First-principles data

When the reaction CH3C(CH2)OH* → CH3C(CH)OH* + H* on Ir(211) is calculated with optB88-vdW//rev-vdW-DF2 (remark: not checked against measurements), the ΔE_rxn (species adsorbed separately) is -0.32 eV. We ran r²SCAN + T-matrix and Boltzmann transport on a substitutional B dopant (BC) in cubic diamond (carbon) (-1 charge state, excluding phonon scattering by free carriers) (remark: this method missed its lab check on dopants that give free carriers) and found that its critical defect concentration for a 10% drop in κL at 300 K is 8e+19 per cm³. We ran HSE06 (partly with r²SCAN force constants) + T-matrix and Boltzmann transport on an Au dopant on a Si site (AuSi) in 3C-silicon carbide (charge state 0, 3 unpaired spins, defect concentration 1e20 cm⁻³) (remark: the same calculation in r2SCAN missed its lab check; leaves out scattering by the defect's spin or reorientation; from a small supercell, whose images affect the defect strongly) and found that its lattice thermal conductivity κL at 300 K in the mass-only approximation for defect scattering is 177 W m-1 K-1 and its κ_lat at 300 K with the defect modeled as a pure force-constant perturbation is 320 W m-1 K-1. When Y2Ir3Si5 [Ibam] (r2SCAN structure, axes c < a < b) is calculated with HSE, the areal ballistic conductance for transport normal to the (001) plane is 0.290 ×10¹⁵ S/m², the areal ballistic conductance for transport normal to the (100) plane is 0.220 ×10¹⁵ S/m², the areal ballistic conductance for transport normal to the (010) plane is 0.247 ×10¹⁵ S/m², the areal ballistic conductance for transport normal to the (110) plane is 0.243 ×10¹⁵ S/m², the areal ballistic conductance for transport normal to the (101) plane is 0.279 ×10¹⁵ S/m² and the areal ballistic conductance for transport normal to the (011) plane is 0.283 ×10¹⁵ S/m². When an In atom (with a share of the trapped electrons; neighbours O at 2.10, 2.14 and 2.15 Å; nearest metal In at 2.87 Å; 3.4 Å from the defect) at interstitial H (charge -1; as a hydroxyl; nearest metals Ga at 2.4 Å, Ga at 2.4 Å, Zn at 2.6 Å, Zn at 3.1 Å and Zn at 3.1 Å) in am-InGaZnO₄ is calculated with r²SCAN (remark: such values missed their lab check, which had only other elements; a learned potential made the glass; metals trap two of the electrons, and in HSE06 such forms are almost never as stable as charge +1; includes a lasting rearrangement of the glass), the indium-115 quadrupolar coupling C_Q is -214 MHz and the EFG asymmetry parameter η is 0.38. When the reaction Sn* + 4 F* + 4 CH4(g) → Sn vacancy + Sn(CH3)4(g) + 4 HF(g) at a top Sn atom (originally bonded to 5 O and 1 F) on fluorinated rutile SnO2(110), with 9.3 F per nm² (1.29 nm² cell) is calculated with rev-vdW-DF2//r²SCAN+rVV10 (remark: r2SCAN+rVV10 missed its lab check on which materials etch; sensitive to the slab's thickness; the last uptake includes an O atom's return to its site), the overall reaction energy, normalised to the number of atoms removed is 7.72 eV. When the gas-phase reaction BCl(OH)2 → BCl(OH) + OH is calculated with a collision-limit estimate on ωB97M-V//PBE0-D3(BJ) (remark: not checked against measurements), the log10 of an upper bound on the high-pressure rate constant in s⁻¹ at 200 °C is -49.5, the log10 of an upper bound on the high-pressure rate constant in s⁻¹ at 300 °C is -37.6 and the log10 of an upper bound on the high-pressure rate constant in s⁻¹ at 400 °C is -29.2. We ran HSE06 ΔSCF on r²SCAN+rVV10 geometries on an F atom (bonded to C; one of 2 alike) of gaseous carbonyl fluoride (COF2) (single molecule in vacuum) and found that its fluorine 1s ionisation energy referred to the vacuum level and calibrated against one measured line is 695.55 eV and its F 1s core-level shift (CLS) from the line of F bound to H in gas-phase HF is 1.24 eV. When gaseous AlMe2(tBu) (name: (tert-butyl)dimethylaluminium) is calculated with binary-encounter-Bethe (BEB) theory on Hartree-Fock orbitals with an ωB97M-V threshold (remark: not checked against measurements), the total electron impact ionisation cross-section at 70 eV is 20.0 Å², the total electron impact ionisation cross-section at 100 eV is 19.3 Å², the total electron impact ionisation cross-section at 200 eV is 15.0 Å², the total electron impact ionisation cross-section at 500 eV is 8.63 Å² and the total electron impact ionisation cross-section at 1000 eV is 5.19 Å². We ran transition-state theory on r²SCAN-D4//PBE0-D3(BJ) on the gas-phase reaction SbH2(NEt2) → SbH2(NHEt) + C2H4 (remark: not checked against measurements) and found that its decadic logarithm of k∞ in s⁻¹ at a temperature of 200 °C is -12.7, its decadic logarithm of k∞ in s⁻¹ at a temperature of 300 °C is -8.2 and its decadic logarithm of k∞ in s⁻¹ at a temperature of 400 °C is -4.9. When the gas-phase dissociation SiEt(NMe2)3 → Si(NMe2)3 + C2H5 is calculated with B2GP-PLYP-D3(BJ)//ωB97X-D3(BJ) (remark: not checked against measurements), the D_0 is 3.67 eV. We ran optB88-vdW//rev-vdW-DF2 on the surface reaction Mo(NH₂)Br(ads) → Mo(NH₂)(ads) + Br(ads) on the Mo/N-terminated (001) plane of β-Mo₂N (remark: this method puts whole depositions too far uphill; the program warned about an electronic state) and found that its ΔE_rxn (species adsorbed separately) is 0.52 eV.